First-principles data

With HSE06@PBE, we obtain for the (11-20) surface of Ga2AlSb3 (P3m1) (8.8 Å film) a calculated bandgap of 1.21 eV. With DFT-PBE, we obtain for a neutral missing Se atom (site 1 of 4) in NbW2MoSe8 (Pmm2) (24-atom supercell) (remark: doubtful) a DOS near EF (about ±0.4 eV) of 0.329 states/eV per atom. With DFT-PBE, we obtain for LaAlNb2O8 (Cm) a volume per atom of 14.9 Å³/atom. With PBEsol+D3(BJ), we obtain for a neutral missing Ga atom in InGaAl2O6 (R3) (40-atom supercell) a calculated widest DOS gap near the Fermi level EF of 2.829 eV and a calculated energy gap between occupied and unoccupied states of 0.000 eV. With revPBE+U, we obtain for a (100)-oriented surface of ordered Mg0.8Zn0.2O (C2/m) (17.2 Å thick) (remark: doubtful: it includes the strain energy of another functional's geometry) a surface energy per unit area of 2.91 J/m2. With DFT-PBE, we obtain for a (001)-oriented surface of γ-TeO2 (13.2 Å thick) a mean distance to the closest neighbouring atom of 1.889 Å, a geometric slab thickness excluding atomic radii of 12.97 Å and a shortest interatomic distance of 1.815 Å. With MEAM (force field), we obtain for a (10-10)-oriented surface of omega-Ti (14.5 Å thick) a surface energy per unit area of 2.77 J/m2. In the lab, Ti (phase not stated) shows a mean surface energy of 1.7 J/m² (high temperature, printed temperature unit doubtful). Calculations on PtSeTe (P3m1) with DFT-r2SCAN yield a DOS near EF (about ±0.4 eV) of 0.259 states/eV per atom. With DFT (LDA), we obtain for a (100)-oriented surface of Zn3S2Se (Imm2) (7.7 Å thick) an electron affinity of 3.94 eV. With DFT-r2SCAN, we obtain for a (010)-oriented surface of Al5PAs3Sb (Imm2) (8.2 Å thick) (remark: doubtful: it includes the strain energy of another functional's geometry) a surface energy per unit area of 0.80 J/m2. Calculations on a (001)-oriented surface of Ta2NbSi6 (C222) (13.1 Å thick) with rev-vdW-DF2 yield an E_vac − EF of 4.54 eV. With DFT-PBEsol, we obtain for a substitutional Sb impurity at the Ge site (site 1 of 3) in SnGe3Si2N8 (Pm) (1/6 substitution) a calculated widest DOS gap near the Fermi level EF of 1.295 eV and a calculated energy gap between occupied and unoccupied states of 0.000 eV. Calculations on the (110) surface of SnSiO4 (C2221) (15.8 Å film) with DFT-PBEsol yield an E_vac − E_VBM of 8.29 eV. With BLYP, we obtain for the (001) surface of wilkmanite (Ni3Se4) (C2/m) (10.5 Å film) a DOS near EF (about ±0.2 eV) of 0.721 states/eV per atom. With DFT-r2SCAN, we obtain for Ge substituting for Al in In2AlAs2Sb (P3m1) (1 in 4) an a of 4.350 Å, a lattice parameter c of 10.61 Å, a mean distance between the dopant and its 4 nearest neighbours of 2.673 Å and a per-atom volume change ΔV/V0 of 0.838 %. With MACE-MPA-0 (machine-learned potential), we obtain for 3R-YCuO2 a formation energy per atom of -2.50 eV per atom. Calculations on SnGe2Si11C2 (Cm) with MACE-MPA-0 (machine-learned potential) yield a formation energy per atom of 0.24 eV per atom. Calculations on Ga substituting for Si (site 3 of 5) in PbSi5Ge6 (P3m1) (20% Ga) with DFT-PBE yield a DOS near EF (about ±0.4 eV) of 0.163 states/eV per atom. Calculations on a neutral missing Ta atom in TaWSe4 (P-6m2) (24-atom supercell) with rev-vdW-DF2 yield an average outward movement of the atoms coordinating the defect site of 0.018 Å and a max. displacement of host atoms of 0.090 Å. With DFT-PBEsol, we obtain for TiPd2PtSi3Ge (Pm) a DOS near EF (about ±0.4 eV) of 0.530 states/eV per atom. Calculations on the (010) surface of Bi2Sb2S3Te3 (Cm) (4.1 Å film) with DFT-PBE yield an E_vac − E_VBM of 4.70 eV. Calculations on bcc In with LDA+SOC yield a DOS near EF (about ±0.2 eV) of 0.483 states/eV per atom and a ⟨vF⟩ of 13.96 10⁵ m/s. Calculations on Mg3NP (Pnma) with DFT-PBE yield a frequency of the lowest Γ-point optical mode (negative values denote imaginary frequencies) of 60.02 1/cm and an average ε∞ of 8.867. Calculations on a (11-20)-oriented surface of Nb2CN (R-3m) (7.9 Å thick) with DFT-PBEsol yield a DOS near EF (about ±0.2 eV) of 0.396 states/eV per atom. Calculations on LaIrSi3 (I4mm) with MACE-MPA-0 (machine-learned potential) yield a formation energy per atom of -0.87 eV per atom. Calculations on a (100) slab of HfO2 (approximately 10 Å thick, with Se on the outermost O sites) with DFT-r2SCAN yield an electron affinity of 4.76 eV. With DFT-PBEsol, we obtain for a neutral missing Mg atom in normal spinel Mg2SnO4 (28-atom supercell) a total magnetization of the cell of 2 μ_B and a largest local magnetic moment (spin contribution) of 0.298 μ_B. Calculations on Ta2O5 (Pmmn) with DFT-PBEsol yield an a of 3.848 Å, a unit cell dimension b of 13.00 Å, a lattice parameter c of 3.874 Å, a density ρ of 7.571 g/cc, a mean distance to the closest neighbouring atom of 1.920 Å and a shortest interatomic distance of 1.890 Å. Experiment gives Ta2O5 (phase not stated) a density of 7.93 g/cm³ (298 K). Calculations on N substituting for O (6-fold site) in Sr2ZrTiO6 (I4/m) (1 in 18) with DFT-PBEsol yield a total magnetization of the cell of 1 μ_B and a largest local magnetic moment (spin contribution) of 0.500 μ_B. With DFT-PBEsol, we obtain for CsCl-type MgDy a total magnetic moment per atom of 2.42 μB/atom. Calculations on a two-dimensional crystal of ThTe3 (P2_1/m) (1 monolayer) with r2SCAN+D3(BJ) yield a formation energy per atom of -1.09 eV per atom. With PBE+D2, we obtain for the (100) surface of NaNO2 (Imm2) (3.5 Å film) (remark: doubtful: it includes the strain energy of another functional's geometry) a surface energy per unit area of 0.28 J/m2.